Simulation summary

triclinic C12H12F12 in P-1 by SCAN → calculated E_g 6.88 eV
MoPt12 in Im-3 by DFT (PBEsol) → mean atomic volume 15.5 Å^3/atom
tetragonal Ag2FeCuP2O8 in P-4 by AM05 → magnetization M 0.36 Bohr magnetons per atom
Mg4NiRhPd2Sb4 in I222, on the lattice of Mg4NiRhCo2Sb4 by HISS → calculated E_g 0.00 eV
tetragonal Co5PbGe in P4/mmm by hybrid DFT (HSE06) (remark: doubtful: the cell isn't fully relaxed; without LO-TO splitting) → highest-frequency Γ mode without LO–TO splitting 260 cm^-1
rhombohedral ZnIn4P4Se in R3m, +1.6% isotropic strain within the (0001) plane by revTPSS → calculated lowest direct band-gap energy E_dir 0.610 eV
hexagonal Ru2Si in P6_3/mmc by DFT (r2SCAN) → calculated E_g 0.00 eV
monoclinic KH2PO3Se in Cm by DFT (r2SCAN) → mean atomic volume 14.8 Å^3/atom